First-principles data

LAK on r2SCAN geometries gives an O atom (bonded to 2 Ga and 1 Zn at 1.83 to 1.89 Å) in low-density non-crystalline InGaZnO$_{4}$ (mass density 5.24 g/cm³) (defect-free, quenched sample 4) (remark: such values missed their lab check; a learned potential made the glass) a C_Q(¹⁷O) of 4.33 MHz.